## F at the Rh/SiO₂ coincidence phase boundary, (111) plane of Rh against the O-terminated (0001) plane of α-quartz SiO₂, minimum-energy site, areal solute density 1/0.81 nm⁻², commensurate 13:4 surface cells, θ = 13.9°, ε(SiO₂) = -1.5%, -1.5%
r2SCAN results
remark: an idealized interface, with no sites tried inside the SiO2; a lower, rearranged form isn't counted
minimum F-Si distance from the solute: 1.60 angstrom
net Bader charge of the F solute: -0.88 e